Calculated properties

When the reaction Hf(acnac)* + Cl* + Hacnac(g) → Hf(acnac)2* + HCl(g) (acnac = 4-iminopent-2-en-2-olate) at a top Hf atom (originally bonded to 4 O and 3 Cl) on surface-chlorinated monoclinic HfO2(-111) (Cl coverage: 9.2 atoms/nm²) (1.31 nm² cell) is calculated with r2SCAN+rVV10 (remark: not checked against measurements; includes the strain of a crowded layer; may include a rearrangement of the surface), the reaction energy of the ligand's uptake is -0.28 eV.

We ran RPBE on Au replacing Cu at the Σ5 [001](310) symmetrical tilt boundary of fcc Cu (one Au atom per 0.20 nm² of boundary, pulled along its normal at 0 K with the lateral lattice held, 40-site bicrystal 3.6 Å across at its narrowest with boundaries 12 Å apart, strain counted from the clean bicrystal's length, tension positive) and found that its normal stress (at 16.5% strain) is 12.7 GPa and its normal stress (at 17.25% strain) is 12.9 GPa.

We ran r2SCAN on a Ga atom (bonded to 4 O; 3.35 Å from the defect) at an O vacancy holding one H (charge +1; as H on metal; the missing O was bonded to 1 Ga and 3 Zn; nearest metals Ga at 1.8 Å, Zn at 2.0 Å, Zn at 2.3 Å, Zn at 3.1 Å and Ga at 3.4 Å) in amorphous Ga-Zn oxide (Ga:Zn = 1:2) (remark: such values missed their lab check; a learned potential made the glass; includes a lasting rearrangement of the glass) and found that its quadrupole coupling C_Q of ⁷¹Ga is 15.9 MHz and its field-gradient asymmetry η is 0.27.

When the Mo_Ga defect in monoclinic Ga2O3 (on the Ga site with 6 O neighbours at a mean 2.00 Å, net spin 0 μB at charge +3 and 1 μB at charge +2, in a metastable form at charge +3) is calculated with DD-r2SCAN (remark: such values missed their lab check), the relaxation energy (charge +3, from the geometry of charge +2) is 1.14 eV, the Huang Rhys factor (charge +3, from the geometry of charge +2) is 30, the effective phonon energy (charge +3, along the +3/+2 configuration coordinate) is 32 meV, the relaxation energy (charge +2, from the geometry of charge +3) is 1.21 eV, the Huang Rhys factor (charge +2, from the geometry of charge +3) is 32 and the effective phonon energy (charge +2, along the +3/+2 configuration coordinate) is 32 meV.

We ran rev-vdW-DF2 on gaseous TiC10H27N3Si in the saturated vapor over solid Ti2(C6H15NSi)2(NMe2)4 (C6H15NSi has SMILES CC[Si]([N-2])(CC)CC) (molecular crystal, space group P21/c, 2 formula units per primitive cell) (remark: this method missed its lab check on differences between like compounds; melting and decomposition are ignored; this method overstates metal-organics' vapor pressures, on average over tenfold; this functional's sublimation energies depend on the pseudopotentials) and found that its mole fraction (at the temperature where the vapor pressure is 1 Torr) is 2.2e-12.

When the reaction Rh(Me-amd)(CO)2* → Rh(Me-amd)(CO)* + CO* on Rh(111) precovered with 7.6 CO per nm² (1.57 nm² cell, Me-amd: N,N'-dimethylacetamidinate) is calculated with rev-vdW-DF2 (remark: this method missed its lab check on clean surfaces' barriers), the activation barrier from the adsorbed reactant is 0.13 eV and the energy of the transition state less that on the clean surface, both relative to the gas is 0.86 eV.

When the protolytic elimination of HCl from ZrHCl3 + H2 to form ZrH2Cl2 in the gas phase is calculated with collision-limit rate theory on PW6B95-D3(BJ)//ωB97X-D3(BJ) (remark: the same calculation in ωB97M-V missed its lab check on rates; no saddle was found, and the real rate may be far lower), the log10 of an upper bound on the rate constant in cm³ molecule⁻¹ s⁻¹ (100 °C, high-pressure limit) is -36.3, the log10 of an upper bound on the rate constant in cm³ molecule⁻¹ s⁻¹ (200 °C, high-pressure limit) is -30.3, the log10 of an upper bound on the rate constant in cm³ molecule⁻¹ s⁻¹ (300 °C, high-pressure limit) is -26.3 and the log10 of an upper bound on the rate constant in cm³ molecule⁻¹ s⁻¹ (400 °C, high-pressure limit) is -23.5.

We ran r2SCAN on Si on the Mo site at the tetragonal MoSi2(110)/TiN(001) coincidence interface (substituting on the most compressed Mo site, one antisite atom per 1.06 nm², matched at 6:12 surface cells, rotated by 1.7°, TiN strained by 2.7% and -3.8%) (remark: not checked against measurements; an idealized interface, with no sites tried inside the TiN) and found that its segregation energy from a substitutional site in bulk MoSi2 (negative if bound) is -1.06 eV.

We ran ωB97M-V/SMD//B3LYP-D4 with no outer waters on the aqueous conversion of [Fe(C2H7NO)(OH)(H2O)2]⁺ (distorted trigonal bipyramidal, quintet, ligand bound by 1 alcohol OH and 1 amine N, protonated at coordinated alcohol O) to [Fe(C2H7NO)(OH)(H2O)3]⁺ (trigonal bipyramidal, quintet, ligand bound by 1 amine N, protonated at alcohol O) (balanced by liquid water; ligand, in any protonation state: ethanolamine) (remark: not checked against measurements) and found that its standard Gibbs energy change at 25 °C is 13.5 kJ/mol.

We ran PBE0-D3(BJ)//ωB97X-D3(BJ) on the gas-phase dissociative electron attachment e⁻ + NbF4(OiPr) → NbF4⁻ + OiPr (remark: not checked against measurements) and found that its thermochemical threshold energy at 0 K is 2.53 eV.

We ran r2SCAN on interstitial H in amorphous In-Sn-Zn oxide (In:Sn:Zn = 3:1:2) (charge +1, as a hydroxyl whose O is bonded to Zn at 2.12 Å, Sn at 2.17 Å, In at 2.38 Å, with the next O 2.17 Å from H) (remark: a learned potential made the glass; this method's wavenumbers just missed their lab check) and found that its harmonic O-H stretch wavenumber is 3646 cm-1, its O-H bond length is 0.972 Å and its Bader charge of H is 0.58 e.

We ran rev-vdW-DF2//r2SCAN+rVV10 on the etch step HF(g) → F (on 1 Ge) + H (on 1 O) (HF splitting its H-F bond, starting over Ge and O) on bare (110) surface of rutile GeO2 (1.07 nm² cell) (remark: not checked against measurements; sensitive to the slab's thickness) and found that its reaction energy (from the separated reactants to the product) is -1.65 eV.